Calculated properties

r2SCAN meta-GGA gives Zn2Ge5N8 (P21/m) a mean atomic volume of 12 Å³/atom. r2SCAN+rVV10 predicts that LiHfPtTl (F-43m) has a K_0 of 139 GPa. HSE06+D3 predicts that Ga5As5H5I2BrCl2 (Pmn2_1) has a magnetic moment of 0.0 μ_B/atom. HSE06 hybrid DFT predicts that CsCdTe2 (P2_1/c) has a theoretical bandgap of 0.0 eV. strained cells' levels (r2SCAN, without spin-orbit coupling) predicts that Cd2Se3S (P2_1) (temperature: 600, bands: hse06, carriers: holes, doping: 19) has a deformation potential constant for holes of 2.2 eV. HSE06 hybrid DFT gives Pb4Ti3VO12 (I4mm) a theoretical bandgap of 3.3 eV. r2SCANh predicts that RbMn4O8 (Cm) has a theoretical direct band gap of 1.83 eV, a crystal density of 5.10 g/cm³ and an energy above the convex hull of competing phases of 0 meV per atom. an optimally tuned hybrid (PBE-based) predicts that r-boron nitride (R3m) has a theoretical difference between the minimum direct gap and the fundamental gap with the optimally tuned hybrid functional of 0.60 eV, a tuned short-range exact-exchange admixture of 31.0 % and a spread of the Wannier function used for tuning of 1.37 Å².